1. wurtzite MgTe [P6$_3$mc], neutral vacant magnesium site, 36-atom simulation cell, Te-rich chemical potentials: SevenNet-l3i5 (machine-learned potential) defect formation enthalpy ΔH$_f$ 0.5 eV
2. Sb4Se3Te3 [P-1], neutral Se-on-Te antisite (6-fold site), 30-atom cell, from the pure elements: DFT (PBEsol) defect formation enthalpy ΔH$_f$ -0.3 eV
3. Ta3Ge2Si4 [C2], neutral Ge-on-Ta antisite (10-fold site), 27-atom cell, from the pure elements: DFT (PBE) defect formation enthalpy ΔH$_f$ 4.0 eV
4. ordered Ge$_{0.25}$Si$_{0.75}$ [R3m], neutral vacant silicon site (next to 3 Ge and 1 Si), biaxial ε$_∥$ = +1% in (0001) ({111} in cubic indices), 52 atoms/cell, Si-rich chemical potentials: r2SCAN meta-GGA (remark: doubtful: it includes the strain energy of another functional's geometry) defect formation enthalpy ΔH$_f$ 3.4 eV
5. alpha-LiAlO2 [R-3m], neutral Li vacancy, 64-atom cell, from the pure elements: DFT (PBEsol) defect formation enthalpy ΔH$_f$ 5.0 eV
6. H$_4$Mg$_3$Se$_5$ [P$\bar{3}$m1], neutral copper interstitial defect, 36-atom simulation cell, with respect to the elemental phases: PBE+D3(BJ) defect formation enthalpy ΔH$_f$ 2.0 eV
7. Al$_6$NbTi [C2/m], neutral hydrogen interstitial defect, 24-atom simulation cell, with respect to the elemental phases: r²SCAN+rVV10 defect formation enthalpy ΔH$_f$ 0.2 eV
8. HfGeZr2S8 [P-42m], neutral Zr vacancy, 24-atom cell, from the pure elements: PET-OMat-S (machine-learned potential) defect formation enthalpy ΔH$_f$ 7.2 eV
9. FePd [P6$_3$/mmc], neutral vacant palladium site, 36-atom simulation cell, Fe-rich chemical potentials: DFT-LDA (remark: doubtful: it includes the strain energy of another functional's geometry) defect formation enthalpy ΔH$_f$ 2.5 eV
10. Sn2SiGe3 [P3m1], neutral Sn vacancy (site 2 of 2), 24-atom cell, from the pure elements: rev-vdW-DF2 (remark: doubtful: it includes the strain energy of another functional's geometry) defect formation enthalpy ΔH$_f$ 1.2 eV
11. N$_2$TaZr [P$\bar{6}$m2], neutral tantalum-on-zirconium antisite defect, 36-atom simulation cell, with respect to the elemental phases: SCAN (remark: doubtful: it includes the strain energy of another functional's geometry) defect formation enthalpy ΔH$_f$ 1.5 eV
12. AgPt$_2$Zn [Pmmm], neutral vacant zinc site, +1% equibiaxial strain parallel to (100) ({100} of the underlying tetragonal lattice), 32-atom simulation cell, pure elements as reservoirs: DFT (PBEsol) defect formation enthalpy ΔH$_f$ 2.7 eV
13. Al$_2$InN$_5$Sc$_2$ [R3m], neutral aluminum-on-indium antisite defect, 40-atom simulation cell, with respect to the elemental phases: DFT (PBE) (remark: doubtful: it includes the strain energy of another functional's geometry) defect formation enthalpy ΔH$_f$ -3.1 eV
14. ordered W$_{0.5}$Mo$_{0.5}$Si$_2$ [P4/mmm], neutral silicon-on-molybdenum antisite defect, 24-atom simulation cell, with respect to the elemental phases: DFT (PBE) defect formation enthalpy ΔH$_f$ 5.3 eV
15. GeSi3O8 [Immm], neutral Ge-on-Si antisite (site 2 of 2), 48-atom cell, from the pure elements: DFT (PBEsol) defect formation enthalpy ΔH$_f$ 3.3 eV
16. Al$_9$NbTi$_2$ [C2/m], neutral niobium-on-titanium antisite defect, 36-atom simulation cell, with respect to the elemental phases: r2SCAN meta-GGA defect formation enthalpy ΔH$_f$ -0.2 eV